Computed values

B1WC run on Ni2Ca3Sr5S12 (R32) (remark: doubtful: it includes the strain energy of another functional's geometry) finished: energy of mixing from Ca4NiS6 and Sr4NiS6 in the R-3c structure = 19.12 meV/atom